DFT results

| crystal | symmetry | theory | result |
|---|---|---|---|
| PtTe | R3m | DFT-r2SCAN | min. optical phonon freq. at Γ (imag. as negative) 76.84 cm⁻¹ |
| V$_{2}$CPb | P6$_{3}$/mmc | DFT-PBEsol | elastic constant C$_{33}$ 224.7 GPa; elastic constant C$_{44}$ 67.27 GPa; Poisson's ratio (Hill) 0.279; v$_{L}$ (polycrystal) 4.979 km s⁻¹; aggregate shear-wave velocity V$_{S}$ 2.755 km s⁻¹; θ$_{D}$ from the mean sound velocity 379.7 K |